Computed values

strontium gallium phosphide (Sr₃Ga₂P₄) [No. 15], Ge_{Ga}, 1/8 substitution by HSE06 (remark: doubtful: it includes the strain energy of another functional's geometry) -> substitution energy E_sub 1.7 eV
intermetallic MnCo₂Ni₁₂ [No. 12] by MACE-MPA-0 (machine-learned potential) -> Hill-averaged shear modulus G_H 94.87 GPa, E_Hill 245.7 GPa, highest Γ-point phonon frequency of the simulation cell 269.9 1/cm, mixing enthalpy with respect to R3̄m CoNi₄ and R3̄m MnNi₄ -6.007 meV per atom, Poisson's ratio from the Hill-averaged bulk and shear moduli 0.295, longitudinal wave velocity of the polycrystalline aggregate 6.088 km/s
yttrium chromium silver carbide (Y₂CrAgC) [No. 123], neutral Vac_{Y}, calculated in a cell of 30 atoms by r²SCAN -> DOS within ~0.4 eV of E_F 0.497 states/eV per atom, spin polarization near E_F -9.99 %, total magnetization of the cell 16.3 μB, largest local spin magnetic moment μ_spin 2.547 μB
intermetallic Ti₂Cu₃Al₃ [No. 47] by HISS -> DOS within ~0.4 eV of E_F 0.516 states/eV per atom